Crystal  Symmetry  System  Theory  Remark  Result
CaMg₂Ga  Cmcm  (001) slab, outermost layer Mg, subsurface CaGa  r²SCAN  -  displacement of surface magnesium atoms away from the middle of the slab -0.09 angstrom
monoclinic HfO₂  P2₁/c  Ca(Hf)-Ti(Hf) pair  HSE  the host may rearrange around Ca_Hf–Ti_Hf(+2); shallow levels aren't counted  maximum stable charge 2 e
Hf0.367Zr0.633S3  P21/m  random alloy  r2SCAN+rVV10  -  heat of formation -1.42 eV per atom
2H-MoS2  P63/mmc  Cl on S's site next to Re on Mo's site  HSE  the donor level of Re_Mo is probably too deep  binding energy E_b for Fermi energy at the valence band edge (energy cost of separating the pair) -0.72 eV; binding energy E_b for Fermi energy at mid-gap (energy cost of separating the pair) 0.03 eV; binding energy E_b for Fermi energy at the conduction band edge (energy cost of separating the pair) 0.49 eV; binding energy E_b for neutral pair from neutral constituents (energy cost of separating the pair) 0.49 eV
CsAgF₃  I4/mcm  (101) slab, outermost layer a half-occupied layer of F, subsurface a half-occupied layer of Ag, a half-occupied layer of F and CsF  r²SCAN  -  mean in-plane tensile surface stress 0.0 N/m
TaRu₃  P6̄m2  single silicon impurity atom  r²SCAN  it replaces Ta; with a chemical potential of -1.07 eV for the replaced atom  E_sol relative to the pure solute element -2.40 eV
NaCaSiO₃(OH)  P2₁  point defect Li(Ca)  r2SCAN with HSE06 band edges  further charges may be stable  PL FWHM (300 K, electron capture, initial charge 0) 0.81 eV
Ba₃SiO₅  I4/mcm  (101) slab, outermost layer a half-occupied layer of O, subsurface O and Ba  r²SCAN  -  filled surface-state position with respect to the VB maximum 0.10 eV; E_CBM − E_SS (lowest unoccupied surface state) 0.93 eV; mean in-plane tensile surface stress 0.4 N/m
mitrofanovite Pt₃Te₄  -  (0001) slab, outermost layer Te, subsurface Pt  r2SCAN+rVV10  -  E_vac − E_F 4.66 eV
PdGeS₃  C2/m  point defect Ge(Pd)  r2SCAN+rVV10 with HSE06 band edges  further charges may be stable  unpaired electron count at charge +2 0.00; unpaired electron count at charge +1 1; unpaired electron count at charge 0 0.00
β-WO₃  Pbcn  (110) slab, outermost layer WO₀.₅ (out of WO), subsurface 0.5 O (out of WO) and 2 O  r²SCAN  -  filled surface-state position with respect to the VB maximum 0.21 eV; mean in-plane tensile surface stress 2.6 N/m
LiNbO3-type MgTiO3  R3c  Mg on Ti's site, in the growth that favours it most  r2SCAN with HSE06 band edges  -  energy of formation for net charge +1 with the electron chemical potential at the VBM 2.94 eV; energy of formation for net charge -1 with the electron chemical potential at the VBM 4.58 eV; energy of formation for net charge -2 with the electron chemical potential at the VBM 6.06 eV
CuMnCrO₄  Imma  (110) slab, outermost layer a half-occupied layer of Cu, subsurface 2 O, from the bulk band edges  r²SCAN  -  conduction band minimum below the vacuum level 4.14 eV
PrHo₃S₆  P2₁/m  (301̄) slab, outermost layer S, subsurface 2 S  r²SCAN  -  surface formation energy 0.68 J m⁻²
BaSe₂  C2/c  point defect I(Se), under the most favorable growth conditions for the defect  r2SCAN+rVV10 with HSE06 band edges  -  formation energy ΔE_f with the Fermi level at the center of the bandgap 1.05 eV
Sr₂CoTaO₆  Fm3̄m  (110) slab, outermost layer a half-occupied layer of O, subsurface Sr₂CoTaO₂, from the bulk band edges  HSE  -  VBM depth below vacuum 7.46 eV